DFT results

Q: What does transition-state theory on r2SCAN+rVV10 give for the reaction SiMe2(nOct)(NMe2) → C12H28NSi* + H* (by C-H scission; SiMe2(nOct)(NMe2) = (dimethylamino)dimethyl(octyl)silane) on clean Ru(0001) surface (1.57 nm² cell, gas at 10 Pa) (remark: this method missed its lab check on sticking probabilities; crowded by its periodic images)?
A: The activation energy of the reaction from the adsorbed state, from the local Arrhenius slope at 250 °C is 0.18 eV, the log10 of the first-order pre-exponential factor for reaction of the adsorbed species in s⁻¹ at 250 °C is 12.2, the lg(k/s⁻¹) for the reaction starting from the adsorbed state, 250 °C is 10.4, the common logarithm of the rate coefficient for the reverse process (per second) at 250 °C is 5.5 and the log10 of the reaction probability at 250 °C is 0.0.